First-principles data

Compound, Space group, System, Method, Remark, Result
GaMn, R-3m, "substitutional Ge on the Ga site (site 1 of 3), sublattice concentration 1/13", BEEF-vdW, -, mean density of states in a window of roughly ±0.4 eV centred on E_F 0.664 states/eV per atom; spin polarisation in the vicinity of the Fermi level -6.02 %; net magnetic moment of the simulation cell (spin only) 31.39 Bohr magnetons; maximum local spin moment 2.756 Bohr magnetons
Pt4CaGe2, P4_2/mnm, "neutral H interstitial, 28 atoms/cell", HISS, -, mean density of states in a window of roughly ±0.4 eV centred on E_F 0.312 states/eV per atom
PtTe, R-3m, "Mo substituting for Pt, 1 in 14", r2SCAN, -, mean density of states in a window of roughly ±0.4 eV centred on E_F 0.447 states/eV per atom
GaIn4Te3Se2, Cm, -, HSE06, -, mean density of states in a window of roughly ±0.4 eV centred on E_F 0.374 states/eV per atom
L12 NbRu3, Pm-3m, "Zn substituting for Nb, 1 in 8", OFR2, -, mean density of states in a window of roughly ±0.4 eV centred on E_F 1.131 states/eV per atom
6R-TaSe2, R3m, "P substituting for Se (site 4 of 4), 25% P", r2SCAN, -, mean density of states in a window of roughly ±0.4 eV centred on E_F 0.387 states/eV per atom
Cu2LaGeSi, I4mm, "substitutional In on the Si site, sublattice concentration 1/5", r2SCAN+rVV10, -, mean density of states in a window of roughly ±0.4 eV centred on E_F 0.303 states/eV per atom
CrNi14Cu, P4/mmm, "neutral B interstitial, 32-atom cell", PBEsol, -, mean density of states in a window of roughly ±0.4 eV centred on E_F 1.474 states/eV per atom; spin polarisation in the vicinity of the Fermi level -24.41 %; net magnetic moment of the simulation cell (spin only) 11.4 Bohr magnetons; maximum local spin moment 0.910 Bohr magnetons
AlZnRhIr, F-43m, "substitutional Ag on the Rh site, sublattice concentration 1/8", PBEsol, -, mean density of states in a window of roughly ±0.4 eV centred on E_F 0.266 states/eV per atom
AlB2-type NbB2, P6/mmm, "Al substituting for B, 6.25% Al", PBEsol, -, mean density of states in a window of roughly ±0.4 eV centred on E_F 0.321 states/eV per atom
VMoS2Se2, Pm, "neutral Se vacancy (site 3 of 4), 24 atoms/cell", rVV10, -, mean density of states in a window of roughly ±0.4 eV centred on E_F 0.266 states/eV per atom; net magnetic moment of the simulation cell (spin only) 0.000 Bohr magnetons; maximum local spin moment 0.000 Bohr magnetons
Al2Pd5Mg, Fmmm, -, SG4, -, mean density of states in a window of roughly ±0.4 eV centred on E_F 0.350 states/eV per atom
Cu2Ca2PAs, P-6m2, "neutral P vacancy, 24 atoms/cell", rev-vdW-DF2, doubtful, mean density of states in a window of roughly ±0.4 eV centred on E_F 0.243 states/eV per atom
NpIr2Si2, P4/nmm, -, PBEsol, not the ground state, mean density of states in a window of roughly ±0.4 eV centred on E_F 1.616 states/eV per atom; spin polarisation in the vicinity of the Fermi level 67.31 %; maximum local spin moment 3.311 Bohr magnetons
AlRhIrMg, F-43m, "neutral Al-on-Ir antisite, 32 atoms/cell", HISS, -, mean density of states in a window of roughly ±0.4 eV centred on E_F 0.165 states/eV per atom
AlNi7, Fm-3m, "neutral Ni vacancy (next to 12 Ni), 32 atoms/cell", optPBE-vdW, -, mean density of states in a window of roughly ±0.4 eV centred on E_F 1.297 states/eV per atom; spin polarisation in the vicinity of the Fermi level -36.16 %; net magnetic moment of the simulation cell (spin only) 10.63 Bohr magnetons; maximum local spin moment 0.468 Bohr magnetons
Nb16Mg2C9, Cm, distant pair, r2SCAN-L, -, mean density of states in a window of roughly ±0.4 eV centred on E_F 0.549 states/eV per atom
Pd12Ti3Zr, P4/mmm, "neutral Pd vacancy (site 3 of 5), 32 atoms/cell", r2SCAN+SOC, -, mean density of states in a window of roughly ±0.4 eV centred on E_F 0.771 states/eV per atom
Ni3NbCa2As4, P-4m2, "neutral Ni vacancy (4-fold site), 30 atoms/cell", PBEsol, -, mean density of states in a window of roughly ±0.4 eV centred on E_F 0.491 states/eV per atom
Ag15Pd, P-6m2, -, HSE12, -, mean density of states in a window of roughly ±0.4 eV centred on E_F 0.233 states/eV per atom
Ga9ZnMg2, P4/mmm, "substitutional Cd on the Ga site (site 3 of 4), sublattice concentration 1/18", PBEsol, -, mean density of states in a window of roughly ±0.4 eV centred on E_F 0.356 states/eV per atom
Zr3N2, R-3c, "neutral Zr interstitial, 30-atom cell", r2SCAN, -, mean density of states in a window of roughly ±0.4 eV centred on E_F 0.462 states/eV per atom
NiCo3La2Si4, C222, "substitutional Zn on the Co site (site 1 of 3), sublattice concentration 1/9", PBEsol, -, mean density of states in a window of roughly ±0.4 eV centred on E_F 0.777 states/eV per atom; spin polarisation in the vicinity of the Fermi level -0.24 %; maximum local spin moment 0.694 Bohr magnetons
NbTa2C3, P-3m1, -, HSE06, -, mean density of states in a window of roughly ±0.4 eV centred on E_F 0.252 states/eV per atom